## Mg$_4$MnCd$_3$S$_4$Te$_4$ (Cm)
DFT-r2SCAN results
net magnetic moment μ: 0.31 μB/atom

## Sc$_3$CuCd$_3$Si$_2$ (P$\bar{6}$2m)
DFT-PBEsol results
mean atomic volume: 18.1 Å3/atom

## Cd$_7$S$_5$Se$_2$ (I$\bar{4}$m2)
DFT-HSE06 results
length of lattice vector a: 4.214 angstrom
lattice parameter c: 41.70 angstrom

## ZrMo$_2$O$_8$ (C2/m), $\mathrm{Ta_{Mo}}$, 1 in every 8 substituted
r²SCAN+rVV10 results
remark: doubtful: the cells may differ in a second way, such as a distortion that only some of them made, so their differences needn't come from the stated change
ΔE$_{sub}$: -0.30 eV

## Zr$_5$AlSn$_2$ (C2/c), $\mathrm{Sn_{Zr}}$ (q = 0) (15-fold site), 32-atom supercell, elemental reference states
DFT-HSE06 results
remark: doubtful: it includes the strain energy of another functional's geometry
E$_f$: 0.92 eV

## Ta$_2$NbMo$_2$S$_{10}$ (P1), $\mathrm{I_{S}}$ (site 5 of 10), 1 in every 20 substituted
r²SCAN+D3(BJ) results
ΔE$_{sub}$: 0.54 eV

## Mg$_3$Y$_3$PtSi$_2$ (P$\bar{6}$2m)
SCAN+rVV10 results
DOS within ~0.2 eV of E$_F$: 0.364 states/eV per atom

## Ag$_{21}$Al$_2$Sn (Immm)
SOGGA results
remark: doubtful: it includes the strain energy of another functional's geometry
E$_{form}$: -0.05 eV atom⁻¹